Simulation summary

VMo3 in No. 71 was studied in r²SCAN, where its density of states within about 0.2 eV of the Fermi level equals 0.474 states/eV per atom, its mean Fermi velocity equals 6.881 10⁵ m/s, its Drude plasma energy (mean over directions) equals 7.244 eV and its resistivity times mean free path, ρλ (mean over directions) equals 7.883 10⁻¹⁶ Ω m².
Within PBEsol, Pt2Si in No. 189 is found to have a density of states within about 0.2 eV of the Fermi level of 0.203 states/eV per atom.
Ru7Al in No. 225 was studied in r²SCAN, where its density of states within about 0.2 eV of the Fermi level equals 1.119 states/eV per atom.
Within LDA, VNb2Rh3 in No. 123 is found to have a density of states within about 0.2 eV of the Fermi level of 0.956 states/eV per atom.
Within WC, InBSb2 in No. 115 is found to have a density of states within about 0.2 eV of the Fermi level of 0.122 states/eV per atom.
Mo2W3C5 in No. 38 (using the Ta2W3C5 cell parameters) was studied in PBEsol, where its density of states within about 0.2 eV of the Fermi level equals 0.189 states/eV per atom.
Within PBEsol, WZrGe2 in No. 187 (remark: doubtful) is found to have a density of states within about 0.2 eV of the Fermi level of 0.508 states/eV per atom.
Cd4SnS5 in No. 139 (under 2 GPa pressure) was studied in HSE06, where its density of states within about 0.2 eV of the Fermi level equals 0.063 states/eV per atom.